monoclinic platinum nickel silicide PtNi$_{3}$Si$_{4}$ [Pm], neutral Si-on-Ni antisite (site 3 of 3), 32-atom host supercell | PBEsol | avg. 1NN radial relaxation around the defect (+ outward, − inward): 0.045 angstrom | largest displacement magnitude among host-lattice atoms: 0.147 angstrom
trigonal K$_{3}$Cl$_{2}$Br [P$\bar{3}$m1], neutral Cl-on-Br antisite, 36-atom host supercell | PBE | avg. 1NN radial relaxation around the defect (+ outward, − inward): -0.069 angstrom | largest displacement magnitude among host-lattice atoms: 0.078 angstrom